Compound; Symmetry; System; Functional; Remark; Result; experiment
WMoS2Te2; Pmm2; Sc dopant on a Mo site (10-fold site), 1 out of 4; r2SCAN+rVV10; -; "cell parameter a 3.302 Å; lattice constant b 13.73 Å; c-axis length 5.896 Å; ⟨dNN⟩ (dopant site, 2-fold coordination) 2.441 Å; per-atom volume change ΔV/V0 1.402 %"; -
ordered AlP0.25As0.75; P3m1; (11-20) slab, 7.9 Å thick film; HISS; -; calculated electronic band gap 2.74 eV; -
Ca2Pt3AgGe4; P-4m2; neutral Pt vacancy (5-fold site), 30-atom cell, from the pure elements; rVV10; doubtful: it includes the strain energy of another functional's geometry; E_form 1.27 eV; -
NaZr2AsTe2; R-3m; (11-20) slab, 4.0 Å thick film; r2SCAN; -; ionisation energy 4.18 eV; -
TiNbMoAl; P4mm; (110) slab, 4.6 Å thick film; PBEsol; -; surface energy γ 2.31 J/m^2; -
MgAgCu2; I4/mmm; (100) slab, 3.8 Å thick film; r2SCAN+SOC; -; mean density of states in a window of roughly ±0.2 eV centred on EF 0.414 states/eV per atom; -
Rb3NiO2; -; (100) film, about 9 Å thick, with Cs for the outermost Rb; optB88-vdW; -; highest spin moment of any atom 0.796 μB; -
Hf2FeIr2CuGa2; P-4m2; neutral Fe vacancy, 32 atoms per supercell, pure elements as reference; r2SCAN; -; E_form -0.48 eV; -
ordered Mg0.2Zn0.8O; R3m; N dopant on an O site (site 4 of 5), x_N = 20%; HSE06; -; "calculated widest DOS gap near the Fermi level EF 0.775 eV; calculated occupied-unoccupied gap 0.000 eV"; Mg0.2Zn0.8O (alloy, wurtzite, P63mc): optical gap 3.75 eV (film, 300 K, nominal composition, Mg fraction 0.1725 by EDX, Tauc plot of absorption)
MgH2OCl2; Pnma; (100) slab, 8.8 Å thick film; N12-SX; -; ionisation energy 8.13 eV; -
MnAgAl2; P4/mmm; (110) slab, 7.9 Å thick film; PBEsol; -; WF 4.73 eV; -
SrCa3Mg; Pm-3m; Y dopant on a Sr site, 1 out of 6; vdW-DF; -; energy of substitution 0.42 eV; -